First-principles data

LiInSe2 (space group R-3m), (10-10) surface, 5.6 Å film by LDA (remark: doubtful: it includes the strain energy of another functional's geometry) => surface energy γ 0.69 J/m2
hexagonal PtTe (space group P6<sub>3</sub>/mmc, no. 194), (10-10) facet, t<sub>film</sub> = 11.0 Å by r2SCAN => surface energy γ 0.39 J/m2
tetragonal Ag<sub>7</sub>Al (space group I4/mmm, no. 139), (1 0 0) facet, t<sub>film</sub> = 8.1 Å by PET-OMat-S (machine-learned potential) => surface energy γ 0.85 J/m2
Co3Ni2Ag (space group P-6m2), (11-20) surface, 3.8 Å film by PBEsol => surface energy γ 2.26 J/m2
tetragonal ordered TaW<sub>0.5</sub>Mo<sub>0.5</sub> (space group P4mm, no. 99), (1 1 0) facet, t<sub>film</sub> = 4.5 Å by r2SCAN => surface energy γ 2.99 J/m2
orthorhombic FeNi<sub>2</sub> (space group Cmcm, no. 63), (0 0 1) facet, t<sub>film</sub> = 3.5 Å by HISS (remark: doubtful: it includes the strain energy of another functional's geometry) => surface energy γ 1.58 J/m2
orthorhombic iridium(III) sulfide (space group Pbcn, no. 60), (0 1 0) facet, t<sub>film</sub> = 12.0 Å by r2SCAN => surface energy γ 1.46 J/m2
tetragonal NiCu (space group I4<sub>1</sub>/amd, no. 141), (0 0 1) facet, t<sub>film</sub> = 8.7 Å by r2SCAN (remark: doubtful) => surface energy γ 2.09 J/m2
tetragonal Zr<sub>2</sub>Rh<sub>2</sub>Ag (space group P4/mbm, no. 127), (1 0 0) facet, t<sub>film</sub> = 3.7 Å by PBEsol => surface energy γ 2.00 J/m2
tetragonal Ba<sub>2</sub>IrO<sub>4</sub> (space group I4/mmm, no. 139), (0 0 1) facet, t<sub>film</sub> = 19.8 Å by LDA (remark: doubtful: it includes the strain energy of another functional's geometry) => surface energy γ 0.61 J/m2
GeSiO4 (space group Cmmm), (010) surface, 9.2 Å film by r2SCAN => surface energy γ 1.36 J/m2
orthorhombic Zn<sub>2</sub>CdTe<sub>3</sub> (space group Cmc2<sub>1</sub>, no. 36), (1 0 0) facet, t<sub>film</sub> = 13.1 Å by bond-order (force field) => surface energy γ 0.71 J/m2
RbAgH2Br4 (space group I222), (100) surface, 9.2 Å film by HISS (remark: doubtful: it includes the strain energy of another functional's geometry) => surface energy γ 0.18 J/m2
tetragonal TaRh<sub>2</sub>Zn (space group I4/mmm, no. 139), (1 0 0) facet, t<sub>film</sub> = 4.1 Å by HISS+SOC (remark: doubtful: it includes the strain energy of another functional's geometry) => surface energy γ 2.46 J/m2
tetragonal manganese aluminum (space group P4/mmm, no. 123), (1 0 1) facet, t<sub>film</sub> = 10.7 Å by HISS (remark: doubtful: it includes the strain energy of another functional's geometry) => surface energy γ 1.14 J/m2
tetragonal Ag<sub>2</sub>HgGeTe<sub>4</sub> (space group I-42m, no. 121), (1 0 0) facet, t<sub>film</sub> = 6.3 Å by PET-OMAD-S+D3(BJ) (machine-learned potential) => surface energy γ 0.63 J/m2
hexagonal Y<sub>3</sub>RuIn<sub>3</sub>Ge<sub>2</sub> (space group P-62m, no. 189), (10-10) facet, t<sub>film</sub> = 6.3 Å by LDA (remark: doubtful: it includes the strain energy of another functional's geometry) => surface energy γ 1.32 J/m2
tetragonal Ir<sub>4</sub>Al (space group I4/m, no. 87), (1 1 0) facet, t<sub>film</sub> = 8.5 Å by SevenNet-l3i5 (machine-learned potential) => surface energy γ 2.63 J/m2
orthorhombic YNiGe<sub>2</sub> (space group Cmcm, no. 63), (1 0 0) facet, t<sub>film</sub> = 10.1 Å by HSE03 (remark: doubtful: it includes the strain energy of another functional's geometry) => surface energy γ 1.35 J/m2
V4Rh5 (space group I4/mmm), (110) surface, 11.3 Å film by PET-OMat-S (machine-learned potential) => surface energy γ 2.74 J/m2
Ag3Cu4 (space group Cm), (010) surface, 5.5 Å film by PET-OMAD-S (machine-learned potential) => surface energy γ 1.52 J/m2
V8Mo (space group I4/mmm), (100) surface, 13.4 Å film by PBEsol => surface energy γ 2.83 J/m2
V2MoAu (space group P4/mmm), (110) surface, 8.8 Å film by r2SCAN => surface energy γ 2.12 J/m2
monoclinic ZnSb<sub>2</sub> (space group P2<sub>1</sub>/c, no. 14), (1 0 0) facet, t<sub>film</sub> = 9.8 Å by PBEsol => surface energy γ 0.30 J/m2
Cd3ZnSTe3 (space group R3m), (11-20) surface, 11.0 Å film by r2SCAN => surface energy γ 0.26 J/m2
orthorhombic Pd<sub>3</sub>S (space group Cmcm, no. 63), (1 0 0) facet, t<sub>film</sub> = 3.7 Å by r2SCAN+SOC (remark: doubtful: it includes the strain energy of another functional's geometry) => surface energy γ 1.46 J/m2
Ni8Al (space group I4/mmm), (001) surface, 7.0 Å film by r2SCAN (remark: doubtful: it includes the strain energy of another functional's geometry) => surface energy γ 2.51 J/m2
tetragonal Pt<sub>4</sub>Zn<sub>3</sub>Ga (space group I4/mmm, no. 139), (1 0 0) facet, t<sub>film</sub> = 4.0 Å by PET-OMat-S (machine-learned potential) => surface energy γ 1.37 J/m2
tetragonal TaPdZn<sub>2</sub> (space group P4/mmm, no. 123), (1 1 0) facet, t<sub>film</sub> = 8.1 Å by optB86b-vdW (remark: doubtful: it includes the strain energy of another functional's geometry) => surface energy γ 1.94 J/m2
TiCrMnAl (space group F-43m), (110) surface, 4.2 Å film by optB86b-vdW+SOC (remark: doubtful: it includes the strain energy of another functional's geometry) => surface energy γ 2.42 J/m2
Cs2AgCuO4 (space group Amm2), (010) surface, 5.2 Å film by r2SCAN+rVV10 (remark: doubtful: it includes the strain energy of another functional's geometry) => surface energy γ 0.22 J/m2
tetragonal YCu<sub>4</sub>Al<sub>2</sub> (space group I4/mmm, no. 139), (1 0 1) facet, t<sub>film</sub> = 11.9 Å by PBEsol => surface energy γ 1.63 J/m2